Relaxed structures from a DFT study of La on Zr's site next to N on O's site in ZrSiO4 (I41/amd)

They can include metastable forms and reference structures, such as a clean host or a free molecule. Learned potentials proposed many of the starting structures, and made any amorphous part.

A periodic cell (LaNO119Si30Zr29, charge -2), relaxed in DD-r2SCAN (25.7% exact exchange):
180
Lattice="-9.8774 3.2925 -8.9279 3.2925 9.8774 8.9279 9.8774 -3.2925 -8.9279" pbc="T T T"
O -0.041 0.993 -16.004
N 1.323 3.295 -14.291
O 1.202 -0.037 -13.803
Zr 3.286 0.017 -13.391
Si 0.005 3.292 -13.326
O 3.395 2.046 -12.905
O -3.363 2.067 -12.937
O -0.054 2.073 -12.239
O -0.054 4.511 -12.237
Zr -0.008 0.009 -11.896
Si -3.314 3.293 -11.894
Si 3.311 3.29 -11.894
O 2.067 -0.001 -11.488
O 4.494 -0.035 -11.464
O 2.085 6.577 -11.477
O -4.519 3.301 -10.82
O -2.106 3.286 -10.825
O 2.084 3.292 -10.84
O 4.505 3.282 -10.798
Si 3.269 -0.012 -10.418
Zr -6.592 3.292 -10.418
Zr -0.011 3.292 -10.405
Si 3.297 6.577 -10.418
O 6.559 -1.208 -9.999
O -0.006 1.207 -9.967
O 6.545 1.21 -10.003
O 0.005 5.378 -9.964
O -3.307 1.228 -9.361
O 3.244 1.204 -9.361
O -3.222 5.373 -9.371
O 3.299 5.356 -9.363
O 3.29 7.777 -9.346
Si 6.476 0.001 -8.932
Zr -3.298 3.316 -8.932
Zr 3.292 3.272 -8.935
Si 0.013 6.594 -8.919
O -7.791 3.283 -8.519
O -5.376 3.299 -8.501
O -1.214 3.288 -8.497
O 1.212 3.291 -8.498
O 5.369 3.281 -8.488
O 1.182 -0.013 -7.851
O 5.234 -0.006 -7.917
O 1.225 6.582 -7.86
O 5.375 6.567 -7.865
O 7.601 0.008 -7.812
O -1.184 6.6 -7.843
Zr 3.247 -0.012 -7.435
Si -6.589 3.289 -7.438
Si 0 3.291 -7.438
Si 6.588 3.293 -7.435
Zr 3.299 6.536 -7.446
Zr -3.262 6.595 -7.419
O -3.306 2.108 -7.022
O 3.284 2.062 -7.016
O -3.28 4.513 -7.019
O 3.302 4.474 -7.025
O 3.304 8.52 -6.962
O 6.572 -2.091 -6.361
O -0.001 2.079 -6.375
O 6.576 2.093 -6.357
O -6.562 4.474 -6.356
O 0.001 4.503 -6.376
O 6.599 4.508 -6.375
O 0.009 8.666 -6.382
Si -3.298 3.31 -5.951
Si 3.299 3.271 -5.956
Zr 6.577 0.002 -5.933
Zr -6.678 6.582 -5.921
Zr 0.012 6.588 -5.946
Zr 6.583 6.587 -5.948
Si 3.287 9.76 -5.942
O 2.061 -0.013 -5.517
O 4.484 -0.008 -5.534
O 2.082 6.54 -5.519
O 4.514 6.531 -5.518
O -4.474 6.588 -5.546
O -2.051 6.592 -5.498
O 8.546 -0.002 -5.319
O -4.5 3.286 -4.878
O -2.082 3.301 -4.901
O 2.084 3.283 -4.905
O 4.506 3.289 -4.887
O 8.67 3.331 -4.877
O 2.078 9.831 -4.871
O -2.082 9.867 -4.885
Si 3.283 -0.011 -4.465
Zr 0 3.291 -4.475
Zr 6.595 3.291 -4.456
Si -3.295 6.59 -4.466
Si 3.298 6.567 -4.464
Zr -0.002 9.883 -4.462
O 0.01 7.802 -4.056
O -0.001 1.202 -4.038
O 6.521 1.226 -4.01
O 0.005 5.378 -4.038
O 6.598 5.377 -4.039
O -6.478 7.828 -3.975
O 6.571 7.799 -4.044
O -3.288 1.223 -3.386
O 3.282 1.203 -3.409
O -3.29 5.38 -3.394
O 3.289 5.363 -3.398
O 9.86 5.388 -3.404
O -3.306 7.799 -3.393
O 3.305 7.783 -3.405
Zr -3.299 3.3 -2.977
Zr 3.301 3.286 -2.988
Zr 9.883 3.283 -2.969
Si 0.001 6.598 -2.982
Si 6.585 6.591 -2.978
Zr -3.297 9.874 -2.975
O -1.219 3.293 -2.608
O 1.221 3.289 -2.612
O 7.81 3.297 -2.569
O -1.221 9.864 -2.55
O 5.394 3.312 -2.545
O -5.365 9.904 -2.544
O 1.2 9.882 -2.549
O 1.219 -0.058 -1.937
O -1.221 6.636 -1.934
O 1.222 6.635 -1.933
O 5.374 6.575 -1.916
O 7.796 6.607 -1.915
Si 0.003 3.291 -1.548
Si 6.615 3.302 -1.488
Zr -3.295 6.585 -1.488
Zr 3.291 6.579 -1.498
Zr 9.876 6.589 -1.493
Si -0.01 9.886 -1.488
O 3.345 2.079 -1.108
O 3.336 4.501 -1.105
O 9.876 4.505 -1.065
O -3.303 8.667 -1.065
O 3.284 8.664 -1.066
O -3.284 11.086 -1.063
O 0.003 1.998 -0.605
O 0.003 4.584 -0.605
O 6.662 4.525 -0.444
O -0.006 8.684 -0.419
O 6.526 8.652 -0.431
Si 3.432 3.29 -0.038
Zr -0.001 6.602 -0.016
Zr 6.584 6.581 -0.002
Si -3.294 9.876 0
Si 3.272 9.869 0.006
Zr -6.591 13.151 -0.015
O -2.095 6.605 0.407
O 2.091 6.592 0.406
O 4.505 6.576 0.418
O 8.662 6.603 0.426
O 11.073 6.564 0.405
O 4.689 3.298 0.937
O 2.293 3.282 1.052
O -2.086 9.886 1.064
O 2.063 9.886 1.068
La 0.031 3.292 1.527
Si 3.293 6.584 1.484
Si 9.877 6.588 1.486
Zr -0.011 9.927 1.484
O 6.604 5.385 1.909
O -0.024 5.592 1.85
O 6.57 7.794 1.914
O 0.005 7.944 1.966
O 3.28 7.808 2.535
O -3.307 11.942 2.541
O 3.319 5.4 2.568
Si 6.585 6.586 2.978
Si 0.002 6.702 2.984
Zr 3.273 9.87 2.982
O -1.223 9.93 3.413
O 1.207 9.929 3.414
O 5.38 6.603 4.046
O 1.209 6.628 4.056
Zr 3.295 6.563 4.459
Si -0.008 9.899 4.469
O 3.281 8.657 4.867
O 6.596 8.659 5.53
Si 3.289 9.858 5.944
O 2.069 9.825 6.995

A periodic cell (LaNO119Si30Zr29, net moment 2 μB), relaxed in r2SCAN:
180
Lattice="-9.9343 3.3114 -8.9818 3.3114 9.9343 8.9818 9.9343 -3.3114 -8.9818" pbc="T T T"
O 0.021 1.041 -16.062
N 1.348 3.311 -14.236
O 1.209 -0.036 -13.88
Zr 3.299 -0.019 -13.471
Si -0.17 3.311 -13.32
O 3.31 2.093 -13.061
O -3.364 2.089 -13.031
O -0.065 2.067 -12.324
O -0.064 4.556 -12.324
Si -3.339 3.314 -11.968
Si 3.298 3.308 -11.976
O 2.069 0.005 -11.561
O 4.502 0.004 -11.556
O 2.094 6.608 -11.552
O -4.547 3.321 -10.885
O -2.107 3.313 -10.903
O 2.073 3.309 -10.913
O 4.523 3.302 -10.914
Si 3.281 -0.003 -10.484
Zr -6.637 3.304 -10.477
Si 3.315 6.606 -10.484
Zr -0.011 3.311 -10.415
O 6.569 -1.208 -10.066
O 6.563 1.223 -10.07
O -0.013 1.213 -10.03
O 0.018 5.411 -10.033
O -3.323 1.239 -9.417
O 3.258 1.219 -9.419
O -3.26 5.408 -9.416
O 3.318 5.379 -9.421
O 3.319 7.82 -9.412
Si 6.491 0.008 -8.995
Zr -3.326 3.328 -8.983
Zr 3.315 3.292 -8.985
Si 0.039 6.635 -8.98
Zr 3.308 9.903 -8.994
O -7.84 3.296 -8.569
O 5.402 3.302 -8.56
O -5.408 3.316 -8.549
O -1.222 3.317 -8.546
O 1.216 3.31 -8.546
O 1.18 -0.018 -7.899
O 5.262 0.001 -7.943
O 7.636 0.009 -7.875
O -1.172 6.64 -7.905
O 1.25 6.622 -7.907
O 5.407 6.608 -7.911
Zr 3.243 -0.011 -7.481
Si -6.632 3.306 -7.485
Si -0.002 3.314 -7.472
Si 6.622 3.308 -7.487
Zr -3.22 6.634 -7.494
Zr 3.33 6.572 -7.49
O -3.329 2.125 -7.068
O 3.3 2.074 -7.063
O 3.325 4.498 -7.069
O -3.305 4.553 -7.062
O 3.309 8.589 -7.026
O 6.604 -2.094 -6.4
O -0.008 2.091 -6.411
O 6.602 2.098 -6.403
O -6.613 4.523 -6.406
O 0.004 4.535 -6.41
O 6.63 4.529 -6.418
O 0.013 8.718 -6.418
Zr 6.542 0.002 -5.99
Si -3.32 3.337 -5.991
Si 3.314 3.288 -5.99
Zr -6.453 6.619 -6.032
Zr 0.044 6.63 -5.979
Zr 6.622 6.616 -5.988
Si 3.307 9.815 -5.975
O 2.056 -0.009 -5.551
O 4.487 -0.005 -5.562
O -4.455 6.628 -5.562
O -2.038 6.633 -5.554
O 4.546 6.574 -5.551
O 2.108 6.575 -5.55
O 8.615 -0.001 -5.423
O -4.539 3.331 -4.916
O -2.1 3.323 -4.932
O 2.093 3.301 -4.931
O 4.529 3.3 -4.912
O 8.716 3.351 -4.907
O -2.097 9.93 -4.915
O 2.089 9.886 -4.901
Si 3.277 -0.008 -4.484
Zr -0.003 3.314 -4.505
Zr 6.624 3.311 -4.489
Si -3.247 6.631 -4.48
Si 3.327 6.59 -4.485
Zr -0.007 9.937 -4.489
O -0.011 1.215 -4.063
O 6.574 1.226 -4.052
O 0.009 5.41 -4.06
O 6.632 5.401 -4.066
O -6.62 7.835 -4.078
O 0.017 7.848 -4.077
O 6.609 7.838 -4.062
O -3.319 1.239 -3.41
O 3.291 1.21 -3.415
O -3.283 5.412 -3.418
O 3.315 5.384 -3.405
O 9.914 5.428 -3.422
O -3.298 7.849 -3.418
O 3.327 7.817 -3.42
Zr -3.323 3.321 -3.003
Zr 3.316 3.299 -3
Zr 9.936 3.35 -2.981
Si 0.007 6.636 -2.995
Si 6.621 6.617 -2.992
Zr -3.312 9.935 -2.994
Zr 3.295 9.896 -2.979
O -1.236 3.314 -2.627
O 1.227 3.308 -2.625
O 5.417 3.32 -2.562
O 7.854 3.316 -2.579
O -5.406 9.922 -2.581
O -1.228 9.931 -2.57
O 1.208 9.94 -2.566
O 1.217 -0.048 -1.938
O 5.403 6.607 -1.92
O 7.84 6.632 -1.921
O -1.224 6.673 -1.938
O 1.23 6.667 -1.932
Si -0.005 3.311 -1.572
Si 6.645 3.318 -1.501
Zr -3.307 6.626 -1.498
Zr 3.312 6.607 -1.495
Zr 9.931 6.641 -1.496
Si -0.012 9.946 -1.498
O 3.351 2.087 -1.077
O 3.346 4.521 -1.073
O 9.95 4.54 -1.074
O -3.321 8.714 -1.074
O 3.298 8.708 -1.072
O -3.312 11.149 -1.075
O -0.007 2.02 -0.601
O -0.006 4.601 -0.6
O 6.675 4.539 -0.433
O -0.009 8.734 -0.423
O 6.573 8.708 -0.438
Si 3.425 3.303 -0.008
Zr 6.623 6.625 -0.003
Zr 0.004 6.652 -0.011
Si -3.313 9.932 -0.003
Si 3.281 9.923 0.006
O -2.097 6.622 0.417
O 2.1 6.629 0.414
O 4.533 6.612 0.428
O 8.714 6.635 0.427
O 11.149 6.629 0.42
O 4.673 3.31 1.033
O 2.295 3.303 1.135
O -2.099 9.948 1.07
O 2.067 9.937 1.077
La -0.02 3.31 1.455
Si 3.31 6.621 1.495
Si 9.934 6.63 1.498
Zr -0.017 9.983 1.493
O 6.64 5.403 1.922
O 0.035 5.579 1.902
O 6.605 7.837 1.922
O -0.01 7.966 1.956
O 3.327 5.405 2.575
O 3.294 7.839 2.568
O -3.332 12.023 2.572
Si 6.621 6.621 2.993
Si 0.001 6.739 3.006
Zr 3.28 9.934 3.001
O -1.236 9.985 3.428
O 1.207 9.977 3.43
O 5.401 6.618 4.063
O 1.214 6.663 4.087
Zr 3.311 6.635 4.489
Si -0.015 9.965 4.494
O 3.294 8.712 4.905
O 6.614 8.707 5.564
Si 3.3 9.926 5.986
O 2.075 9.89 7.046

A periodic cell (LaNO119Si30Zr29, charge -1, net moment 1 μB), relaxed in r2SCAN:
180
Lattice="-9.9343 3.3114 -8.9818 3.3114 9.9343 8.9818 9.9343 -3.3114 -8.9818" pbc="T T T"
O 0.002 1.032 -16.075
N 1.334 3.387 -14.333
O 1.21 -0.028 -13.88
Zr 3.306 0.001 -13.467
Si -0.064 3.304 -13.375
O -3.38 2.08 -13.019
O 3.419 2.058 -13.016
O -0.073 2.075 -12.313
O -0.038 4.54 -12.326
Si -3.335 3.313 -11.967
Si 3.316 3.292 -11.977
O 2.078 0.006 -11.557
O 2.094 6.612 -11.553
O 4.518 -0.031 -11.539
O -4.546 3.322 -10.885
O -2.113 3.316 -10.894
O 2.087 3.289 -10.913
O 4.527 3.324 -10.89
Si 3.288 -0.01 -10.48
Zr -6.632 3.307 -10.479
Si 3.313 6.61 -10.483
Zr -0.011 3.306 -10.448
O 6.589 -1.214 -10.06
O 6.572 1.22 -10.065
O -0.009 1.212 -10.027
O 0.013 5.408 -10.034
O -3.324 1.24 -9.419
O 3.271 1.215 -9.418
O -3.263 5.409 -9.416
O 3.31 5.384 -9.419
O 3.317 7.824 -9.41
Si 6.507 0.003 -8.988
Zr -3.32 3.333 -8.984
Zr 3.311 3.293 -8.99
Si 0.025 6.631 -8.979
Zr 3.309 9.917 -8.992
O -7.837 3.299 -8.57
O 1.218 3.309 -8.551
O -5.406 3.318 -8.548
O -1.222 3.313 -8.548
O 5.398 3.3 -8.549
O 1.187 -0.016 -7.898
O 5.268 -0.008 -7.949
O 7.647 0.01 -7.866
O -1.184 6.635 -7.901
O 1.24 6.62 -7.908
O 5.406 6.606 -7.911
Zr 3.258 -0.011 -7.479
Si -6.63 3.307 -7.483
Si 0 3.312 -7.48
Si 6.623 3.31 -7.484
Zr -3.25 6.634 -7.479
Zr 3.323 6.576 -7.491
O -3.322 2.125 -7.067
O 3.301 2.075 -7.061
O -3.304 4.549 -7.058
O 3.321 4.501 -7.069
O 3.317 8.585 -7.018
O 6.604 -2.101 -6.399
O -0.002 2.091 -6.412
O 6.612 2.1 -6.4
O -6.612 4.515 -6.4
O 0.004 4.532 -6.413
O 6.634 4.532 -6.415
O 0.009 8.714 -6.419
Zr 6.583 -0.002 -5.979
Si -3.316 3.333 -5.988
Si 3.316 3.291 -5.991
Zr -6.558 6.617 -6.003
Zr 0.028 6.627 -5.982
Zr 6.622 6.622 -5.985
Si 3.308 9.821 -5.976
O 4.502 -0.006 -5.564
O -4.482 6.635 -5.566
O 2.1 6.579 -5.551
O 4.543 6.572 -5.552
O 2.066 -0.011 -5.55
O -2.054 6.629 -5.546
O 8.606 -0.04 -5.386
O -4.53 3.311 -4.911
O -2.094 3.322 -4.929
O 2.095 3.303 -4.931
O 4.531 3.304 -4.915
O 8.719 3.349 -4.904
O -2.096 9.925 -4.913
O 2.089 9.886 -4.902
Si 3.292 -0.009 -4.488
Zr 0 3.311 -4.502
Zr 6.629 3.31 -4.487
Si -3.281 6.629 -4.485
Si 3.322 6.599 -4.487
Zr -0.004 9.938 -4.489
O -0.004 1.212 -4.063
O 0.007 5.409 -4.062
O 6.636 5.402 -4.065
O -6.613 7.833 -4.061
O 0.011 7.847 -4.08
O 6.609 7.84 -4.065
O 6.573 1.227 -4.047
O -3.31 1.233 -3.405
O 3.298 1.211 -3.422
O -3.297 5.41 -3.416
O 3.312 5.389 -3.41
O 9.918 5.421 -3.424
O -3.311 7.847 -3.415
O 3.326 7.824 -3.422
Zr -3.319 3.318 -2.997
Zr 3.318 3.302 -3.002
Zr 9.939 3.324 -2.987
Si 0.004 6.635 -2.998
Si 6.623 6.622 -2.994
Zr -3.314 9.932 -2.993
Zr 3.3 9.925 -2.981
O -1.229 3.312 -2.623
O 1.23 3.307 -2.622
O 5.421 3.324 -2.565
O 7.855 3.312 -2.578
O -5.405 9.927 -2.576
O -1.23 9.925 -2.567
O 1.207 9.936 -2.566
O 1.223 -0.05 -1.942
O 5.405 6.609 -1.923
O 7.842 6.636 -1.922
O -1.227 6.673 -1.942
O 1.23 6.67 -1.939
Si 0 3.311 -1.56
Si 6.646 3.319 -1.499
Zr -3.312 6.626 -1.497
Zr 3.312 6.614 -1.501
Zr 9.934 6.633 -1.498
Si -0.011 9.946 -1.498
O 3.365 2.088 -1.095
O 3.354 4.523 -1.085
O 9.942 4.534 -1.074
O -3.322 8.716 -1.073
O 3.302 8.711 -1.072
O -3.311 11.15 -1.073
O -0.001 2.018 -0.595
O -0.001 4.607 -0.6
O 6.677 4.543 -0.436
O -0.008 8.736 -0.421
O 6.567 8.704 -0.432
Si 3.437 3.302 -0.018
Zr 6.623 6.623 -0.002
Zr -0.002 6.651 -0.016
Si -3.314 9.933 -0.001
Si 3.288 9.923 0.007
O -2.106 6.639 0.408
O 2.1 6.629 0.413
O 4.534 6.62 0.421
O 8.714 6.636 0.427
O 11.146 6.616 0.417
O 4.677 3.31 1.019
O 2.294 3.284 1.098
O -2.099 9.949 1.071
O 2.072 9.939 1.077
La 0.008 3.333 1.505
Si 3.314 6.624 1.492
Si 9.934 6.626 1.497
Zr -0.013 9.987 1.493
O 6.64 5.408 1.921
O -0.017 5.617 1.868
O 6.607 7.837 1.925
O -0.002 7.988 1.971
O 3.35 5.417 2.573
O 3.296 7.846 2.562
O -3.33 12.019 2.567
Si 6.622 6.621 2.996
Si -0.001 6.745 3.002
Zr 3.287 9.932 3.001
O -1.232 9.99 3.432
O 1.213 9.985 3.433
O 5.404 6.625 4.068
O 1.216 6.667 4.077
Zr 3.31 6.617 4.484
Si -0.01 9.96 4.496
O 3.299 8.707 4.902
O 6.623 8.707 5.564
Si 3.305 9.92 5.984
O 2.079 9.888 7.044

A periodic cell (LaNO119Si30Zr29, charge -2), relaxed in r2SCAN:
180
Lattice="-9.9343 3.3114 -8.9818 3.3114 9.9343 8.9818 9.9343 -3.3114 -8.9818" pbc="T T T"
O -0.041 1.004 -16.099
N 1.328 3.313 -14.38
O 1.21 -0.035 -13.886
Zr 3.305 0.017 -13.472
Si 0.004 3.311 -13.408
O -3.381 2.078 -13.015
O 3.411 2.057 -12.984
O -0.054 2.084 -12.314
O -0.053 4.538 -12.313
Zr -0.008 0.009 -11.968
Si -3.333 3.312 -11.966
Si 3.329 3.309 -11.966
O 2.078 -0.001 -11.558
O 4.521 -0.034 -11.534
O 2.096 6.616 -11.546
O -4.545 3.319 -10.885
O -2.116 3.304 -10.891
O 2.095 3.311 -10.905
O 4.532 3.301 -10.864
Si 3.288 -0.011 -10.481
Zr -6.63 3.31 -10.481
Zr -0.011 3.311 -10.467
Si 3.316 6.616 -10.48
O 6.598 -1.216 -10.06
O 6.584 1.218 -10.063
O -0.006 1.214 -10.029
O 0.005 5.408 -10.026
O -3.326 1.236 -9.417
O 3.263 1.213 -9.417
O -3.241 5.402 -9.427
O 3.318 5.387 -9.419
O 3.31 7.824 -9.402
Si 6.515 0.001 -8.986
Zr -3.317 3.335 -8.985
Zr 3.311 3.291 -8.989
Si 0.012 6.632 -8.973
O -7.837 3.302 -8.57
O -5.406 3.319 -8.553
O -1.221 3.306 -8.55
O 1.22 3.31 -8.55
O 5.399 3.299 -8.54
O 5.265 -0.006 -7.964
O 1.19 -0.012 -7.899
O 7.649 0.008 -7.86
O -1.193 6.637 -7.89
O 1.233 6.619 -7.907
O 5.405 6.605 -7.912
Zr 3.267 -0.012 -7.48
Si -6.627 3.308 -7.483
Si 0 3.309 -7.483
Si 6.626 3.312 -7.48
Zr -3.282 6.632 -7.464
Zr 3.318 6.575 -7.491
O -3.324 2.118 -7.065
O 3.303 2.074 -7.059
O -3.298 4.54 -7.062
O 3.321 4.501 -7.068
O 3.323 8.57 -7.005
O 6.61 -2.102 -6.399
O 0 2.09 -6.412
O 6.614 2.104 -6.396
O -6.601 4.501 -6.394
O 0.001 4.529 -6.413
O 6.637 4.534 -6.413
O 0.009 8.715 -6.42
Zr 6.616 0.002 -5.97
Si -3.317 3.329 -5.987
Si 3.318 3.291 -5.991
Zr -6.719 6.62 -5.957
Zr 0.011 6.626 -5.982
Zr 6.621 6.625 -5.984
Si 3.306 9.818 -5.978
O 2.073 -0.013 -5.55
O 4.512 -0.008 -5.568
O -4.502 6.626 -5.579
O 2.093 6.579 -5.553
O 4.541 6.568 -5.552
O -2.062 6.63 -5.531
O 8.595 -0.002 -5.353
O -4.527 3.304 -4.907
O -2.093 3.32 -4.929
O 2.095 3.302 -4.934
O 4.533 3.308 -4.915
O 8.719 3.349 -4.906
O -2.093 9.923 -4.914
O 2.089 9.889 -4.9
Si 3.303 -0.011 -4.492
Zr 0 3.31 -4.502
Zr 6.633 3.31 -4.483
Si -3.315 6.628 -4.494
Si 3.316 6.605 -4.491
Zr -0.002 9.939 -4.489
O -0.001 1.21 -4.063
O 0.005 5.408 -4.063
O 6.636 5.407 -4.064
O 0.01 7.848 -4.081
O 6.608 7.845 -4.069
O 6.559 1.233 -4.035
O -6.519 7.874 -4
O -3.307 1.231 -3.406
O 3.302 1.211 -3.429
O -3.309 5.41 -3.414
O 3.308 5.393 -3.418
O 9.918 5.418 -3.424
O -3.326 7.844 -3.413
O 3.324 7.829 -3.426
Zr -3.318 3.319 -2.995
Zr 3.32 3.305 -3.006
Zr 9.94 3.303 -2.986
Si 0.001 6.636 -3
Si 6.623 6.629 -2.996
Zr -3.316 9.931 -2.993
O -1.227 3.312 -2.623
O 1.229 3.308 -2.627
O 5.424 3.331 -2.561
O 7.855 3.316 -2.585
O -1.229 9.92 -2.566
O 1.208 9.937 -2.565
O -5.395 9.962 -2.56
O 1.227 -0.057 -1.948
O 5.404 6.613 -1.927
O 7.842 6.645 -1.926
O -1.229 6.674 -1.946
O 1.23 6.672 -1.945
Si 0.003 3.31 -1.556
Si 6.653 3.321 -1.497
Zr -3.314 6.623 -1.497
Zr 3.31 6.616 -1.507
Zr 9.933 6.627 -1.502
Si -0.01 9.942 -1.496
O 3.362 2.09 -1.115
O 3.354 4.528 -1.111
O 9.932 4.532 -1.072
O -3.322 8.716 -1.072
O 3.304 8.713 -1.073
O -3.303 11.151 -1.07
O 0.003 2.01 -0.606
O 0.003 4.61 -0.606
O 6.701 4.552 -0.446
O -0.005 8.732 -0.421
O 6.564 8.702 -0.433
Si 3.451 3.309 -0.037
Zr -0.001 6.638 -0.016
Zr 6.622 6.619 -0.002
Si -3.313 9.933 0
Si 3.292 9.926 0.006
O -2.106 6.643 0.409
O 2.101 6.63 0.408
O 4.532 6.613 0.42
O 8.711 6.642 0.427
O 11.138 6.602 0.407
O 4.716 3.317 0.943
O 2.302 3.301 1.059
O -2.097 9.943 1.071
O 2.074 9.943 1.074
La 0.031 3.311 1.536
Si 3.312 6.622 1.493
Si 9.934 6.626 1.495
Zr -0.011 9.983 1.493
O 6.642 5.415 1.92
O -0.024 5.619 1.863
O 6.608 7.84 1.925
O 0.005 7.988 1.977
O 3.337 5.43 2.584
O 3.299 7.854 2.551
O -3.327 12.01 2.557
Si 6.623 6.624 2.996
Si 0.002 6.739 3.003
Zr 3.292 9.927 3
O -1.231 9.987 3.433
O 1.216 9.986 3.434
O 5.41 6.641 4.071
O 1.217 6.664 4.081
Zr 3.314 6.601 4.486
Si -0.008 9.956 4.496
O 3.3 8.706 4.896
O 6.635 8.708 5.564
Si 3.308 9.915 5.98
O 2.08 9.882 7.038
Zr 3.306 9.917 8.967
